Calculated properties

YSc2Ir3 (110) (space group P4/mmm), 4.6 Å thick layer by MGGAC (remark: doubtful) → DOS within ~0.2 eV of EF 0.355 states/eV per atom